First-principles data

We ran r2SCAN on Br on Ge's site in diamond-cubic Ge (space group Fd-3m) (remark: this charge state isn't settled) and found that its nearest-neighbour Br–Ge distance, charge state -2 is 2.51 Å and its off-centre displacement of the Br atom at charge -2 is 1.46 Å.